When NpCl4F (space group I4/m) is calculated with r2SCAN+rVV10, the distance to the convex hull is 45 meV per atom, the cohesive energy is 4.04 eV per atom, the mass density is 4.07 g/cm3 and the formation enthalpy with spin-orbit coupling is -2.216 eV per atom.
When CrBr<sub>2</sub> (space group C2/m, monoclinic) is calculated with r2SCAN+U+rVV10 shifted to the HSE06 gap, the 589 nm refractive index along an indicatrix axis inclined at 42° to a is 1.88, the refractive index at 589 nm at 46° to the c axis is 2.01 and the refractive index at 589 nm in a direction 3° from the b axis is 2.06.
We ran DFT-HSE06 on KAuTe3 (space group C2/c) and found that its calculated bandgap is 1.13 eV.
When Zr<sub>2</sub>NiIr<sub>3</sub>Si<sub>4</sub> (space group P-4m2, tetragonal) is calculated with DFT-r2SCAN, the volume per atom is 15.3 Å3/atom.
When LiBaAuSe<sub>2</sub> (space group Cmme, orthorhombic) is calculated with r2SCAN+rVV10, the valence-band separation E<sub>v1</sub> − E<sub>v2</sub> is 0.70 eV.
When the 119Sn Mössbauer effect in SrZnGa<sub>2</sub>Sn (space group Imm2, orthorhombic) is calculated with DFT-r2SCAN, the Sn IS vs. CaSnO<sub>3</sub> or SnO<sub>2</sub> is 2.08 mm/s, the quadrupole splitting (QS) at the Sn site is 1.11 mm/s, the V<sub>zz</sub> at the Sn nucleus is -13.1 ×10²¹ V/m² and the electric field gradient asymmetry η at the tin nucleus is 0.36.
When C<sub>14</sub>H<sub>18</sub>N<sub>2</sub>O<sub>5</sub> (space group P-1, triclinic) is calculated with r2SCAN+rVV10 shifted to the HSE06 gap, the refractive index at 589 nm at 54° to the c axis is 1.68, the refractive index at 589 nm in a direction 19° from the b axis is 1.72 and the refractive index at 589 nm at 37° to the c axis is 1.91.
When YCoRhGe<sub>2</sub> (space group I-4m2, tetragonal) is calculated with DFT-r2SCAN, the plasma frequency is 3.46 eV, the r.m.s. Fermi speed is 4.04 ×10⁵ m/s, the λ × ρ<sub>0</sub> is 17.3 ×10⁻¹⁶ Ω m², the smallest principal plasma frequency is 3.22 eV, the plasma frequency along the direction where it is highest is 3.91 eV and the figure of merit ρλ along the optimal transport axis is 14.7 ×10⁻¹⁶ Ω m².
When YMgRh<sub>2</sub> (space group P4/mmm, tetragonal) is calculated with DFT-r2SCAN, the width of the energy range where the principal components of Re ε differ in sign is 0.00 eV and the average interband contribution to Im(ε) in the 800–2500 nm range is 35.
We ran DFT-HSE06 on KMo<sub>2</sub>(P<sub>2</sub>O<sub>7</sub>)<sub>2</sub> (space group P-1, triclinic) and found that its calculated bandgap is 0.97 eV.
When NdMn<sub>3</sub>V<sub>4</sub>O<sub>12</sub> (space group R-3, rhombohedral) is calculated with r2SCAN+U, the spin splitting between the valence band edges is 2.45 eV and the E<sub>CBM</sub>(opposite spin) − E<sub>CBM</sub> is 1.19 eV.
When KZnP (space group P6<sub>3</sub>/mmc, hexagonal) is calculated with DFT-r2SCAN, the shear modulus G is 30.4 GPa, the modulus of elasticity in tension is 73.4 GPa, the Poisson ratio (ν) is 0.21, the mass density is 3.10 g/cm3, the bulk modulus of elasticity is 37.2 GPa and the universal elastic anisotropy index is 1.3.
When V<sub>2</sub>Pd<sub>8</sub>Ge (space group Immm, orthorhombic) is calculated with DFT-r2SCAN, the volume per atom is 15.1 Å3/atom.
When Na<sub>3</sub>SrEu<sub>2</sub>Bi<sub>3</sub> (space group Amm2, orthorhombic) is calculated with r2SCAN+rVV10, the occupied Bi 6p band centre relative to the VBM is -1.98 eV.
When Mg3Pd4Pt3P2 (space group Cmmm) is calculated with DFT-r2SCAN, the interband contribution to ε<sub>2</sub> at 0.5 eV is 53, the interband contribution to ε<sub>2</sub> at 0.75 eV is 37, the interband contribution to ε<sub>2</sub> at 1 eV is 37, the interband contribution to ε<sub>2</sub> at 1.25 eV is 28, the interband contribution to ε<sub>2</sub> at 1.5 eV is 29 and the interband contribution to ε<sub>2</sub> at 2 eV is 22.
We ran DFT-r2SCAN on ScGaAl (space group P-6m2) and found that its lightness in the CIE L*a*b* color space is 76, its CIE a* is 6, its b* coordinate in CIELAB colour space is -2 and its chroma in the CIE L*a*b* colour space is 7.
When NiPt<sub>4</sub>Zn<sub>5</sub> (space group P4/mmm, tetragonal) is calculated with DFT-r2SCAN, the DOS at the Fermi level is 0.24 per eV per atom.
When AgPuH<sub>2</sub>Br<sub>8</sub> (space group P-1, triclinic) is calculated with r2SCAN+rVV10, the number of electrons in occupied 4d states per Ag atom is 9.7, the occupied Ag 4d band centre relative to the VBM is -3.29 eV, the number of electrons in occupied 6d states per Pu atom is 2.3, the number of electrons in occupied 5f states per Pu atom is 5.0, the occupied Pu 5f band centre relative to the VBM is -1.33 eV and the number of electrons in occupied 1s states per H atom is 0.6.
We ran r2SCAN+rVV10 on C17H17ClN2O3 (space group P-1) and found that its effective hole mass 8° away from the [10−1] direction is 3.8 m₀, its effective hole mass 6° away from the [1−11] direction is 7.1 m₀ and its effective hole mass 23° away from the [111] direction is 19 m₀.
We ran DFT-r2SCAN on Mg2Hg2OF6 (space group Fd-3m) and found that its V<sub>zz</sub> at the Mg nucleus is 0.48 ×10²¹ V/m², its electric field gradient asymmetry η at the magnesium nucleus is 0.00, its magnitude of the Mg quadrupole coupling constant is 2.31 MHz, its max. NQR freq. (Mg) is 0.692 MHz, its V<sub>zz</sub> at the O nucleus is 0.00 ×10²¹ V/m² and its V<sub>zz</sub> at the F nucleus is -1.41 ×10²¹ V/m².
When YCoTeO<sub>6</sub> (space group P-31c, trigonal) is calculated with r2SCAN+U shifted to the HSE06 gap, the static index of refraction (electronic only) is 1.99, the optical dielectric constant is 3.96, the refractive index n (λ = 589 nm) is 2.03, the optical birefringence (λ → ∞) is 0.087, the refractive-index anisotropy at 589 nm is 0.098 and the ν<sub>d</sub> is 33.
We ran r2SCAN+rVV10 on CsKSiSe<sub>2</sub>S (space group C2/m, monoclinic) and found that its number of electrons in occupied 5p states per Cs atom is 6.0, its occupied Cs 5p band centre relative to the VBM is -7.68 eV, its number of electrons in occupied 3p states per K atom is 6.0, its occupied K 3p band centre relative to the VBM is -13.16 eV, its number of electrons in occupied 3p states per Si atom is 2.2 and its number of electrons in occupied 4p states per Se atom is 4.9.
When CeFeF<sub>6</sub> (space group Fm-3m, cubic) is calculated with DFT-HSE06, the magnitude of the largest Fe magnetic moment within atomic spheres is 4.15 μB and the magnitude of the largest Ce magnetic moment within atomic spheres is 0.95 μB.
When C9H14O3 (space group P-1) is calculated with r2SCAN + spin-orbit coupling, the SOC-induced valence-band spin splitting is 0.00 meV, the VB spin-splitting coefficient α is 0.00 eV Å, the spin splitting of the conduction band is 0.00 meV and the conduction band spin splitting parameter α<sub>c</sub> is 0.00 eV Å.
When tau1-Fe<sub>3</sub>Al<sub>3</sub>Si<sub>2</sub> is calculated with DFT-r2SCAN, the Fe 3d PDOS at E<sub>F</sub> (states/eV/Fe atom) is 0.60, the Al 3p PDOS at E<sub>F</sub> (states/eV/Al atom) is 0.13 and the Si 3p PDOS at E<sub>F</sub> (states/eV/Si atom) is 0.096.
When Cs2KMnF6 (space group I4/mmm) is calculated with r2SCAN+U, the dE_g/dP is -18.4 meV/GPa, the calculated band-gap deformation potential dE_g/d ln V is 0.72 eV, the calculated volume deformation potential of the minimum direct band gap is 0.57 eV, the relative change in magnetic moment per unit volumetric strain, (dM/M)/(dV/V) is 0.04 and the bulk modulus of elasticity is 39.1 GPa.
We ran DFT-r2SCAN on Fe<sub>2</sub>Co<sub>3</sub>Si (space group Cmmm, orthorhombic) and found that its ratio of absorption cross-section to particle volume for a small sphere suspended in water at wavelengths of 400 to 700 nm is 12 μm²/μm³ and its ratio of absorption cross-section to particle volume for a small sphere suspended in water at wavelengths of 700 to 1350 nm is 6.2 μm²/μm³.
We ran DFT-HSE06 on BaMg<sub>3</sub>Pb<sub>2</sub> (space group C2/m, monoclinic) and found that its calculated fundamental gap including spin–orbit effects is 0.00 eV.
We ran r2SCAN+rVV10 on C<sub>17</sub>H<sub>17</sub>N<sub>3</sub>O (space group P2<sub>1</sub>, monoclinic) and found that its number of electrons in occupied 2p states per C atom is 2.8, its occupied C 2p band centre relative to the VBM is -4.51 eV, its number of electrons in occupied 1s states per H atom is 0.7, its occupied H 1s band centre relative to the VBM is -5.04 eV, its number of electrons in occupied 2p states per O atom is 4.4 and its occupied O 2p band centre relative to the VBM is -3.77 eV.
We ran r2SCAN shifted to the HSE06 gap on Ba3TiNb4O15 (space group Pc) and found that its static index of refraction (electronic only) is 2.17, its optical dielectric constant is 4.73, its refractive index n (λ = 589 nm) is 2.24, its optical birefringence (λ → ∞) is 0.039, its refractive-index anisotropy at 589 nm is 0.043 and its ν<sub>d</sub> is 24. When Ba3TiNb4O15 (tetragonal tungsten bronze, P4bm) is measured, the refractive index is 2.448 (single crystal, at 435.8 nm, in the basal plane, least-beam deviation).
We ran r2SCAN+rVV10 on kesterite Ag<sub>2</sub>ZnSnTe<sub>4</sub> and found that its conduction-band effective mass is 0.09 m₀.
When Ca3Y3MgSe8 (space group R-3m) is calculated with r2SCAN+rVV10, the B<sub>0</sub> is 60 GPa.